| Crystal | Space group | Case | Theory | Result | measured |
|---|---|---|---|---|---|
| ZnCdO2 | #123 | (110) surface, 6.9 Å slab | r2SCAN | surface energy γ 0.6 J m⁻² | - |
| GaSbTe3 | #160 | sheet, 1-layer slab | PBE+D3(BJ) | cleaving energy 0.5 J m⁻² | - |
| In3P2As | #156 | (11-20) surface, 6.2 Å slab | LDA | theoretical band-gap energy 0.4 eV | - |
| Ti6GaAl5 | C2/m | - | PBEsol | ΔHf -0.4 eV/atom | - |
| NaLiMn2O4 | #25 | - | PBEsol | ΔHf -1.8 eV/atom | - |
| BAlAsSb | #160 | - | HSE03 | theoretical band-gap energy 1.2 eV | - |
| zinc-blende SiGe | F-43m | - | WC | theoretical largest spacing between adjacent energy levels near the Fermi level 0.470 eV; theoretical highest occupied to lowest unoccupied eigenvalue gap 0.470 eV | Si0.5Ge0.5 (alloy, amorphous): optical gap 1.45 eV (film, hydrogenated a-Si,Ge:H, about 50 at.% Ge, glow discharge, Tauc plot) |
| ZnSiCS | #160 | (11-20) surface, 6.6 Å slab | PBEsol | VBM depth below vacuum 5.0 eV | - |